Calculations on Ca5B3O9F (space group Cm) (under +2.25% shear between [100] and [010]) with r2SCAN (remark: doubtful) yield a harmonic mean of the directional hole effective masses of 3.121 m_e.

Calculations on La2PtSb2 (space group P6_3/mmc) with MS0 (remark: doubtful: it includes the strain energy of another functional's geometry) yield a ΔEf of -1.30 eV atom⁻¹.

Calculations on C7H5P (space group Pc) (+0.5% strain applied along the [010] axis) with r2SCAN (remark: doubtful: the cell may not be fully relaxed) yield a CBM effective mass of 2.38 m_e.

With r2SCAN, we obtain for CoPt5Zn4 (space group P4/mmm) (+0.5% isotropic strain within the (001) plane) a lattice strain Δd/d0 of the (001) planes of -0.630 %.

With LC-ωPBE, we obtain for Pd3Ta2S8 (space group P-3m1) a calculated VBM–CBM gap of 6.64 eV.

With TASK, we obtain for SnGe4Si7 (space group P3m1) a calculated Eg^dir of 0.715 eV.

Calculations on Zn2AlPN4 (space group I-4) with r2SCAN yield a cell volume per atom of 10.4 Å3/atom.

Calculations on Zr5Ru4In (space group P4/mmm) (under uniaxial strain of +2.4% in the [100] direction, other dimensions fixed) with r2SCAN yield a mean nearest-neighbour distance of 2.868 Å, a shortest bond length from Zr to its first coordination sphere of 2.829 Å and a maximum distance from Zr to its first-shell neighbors of 3.321 Å.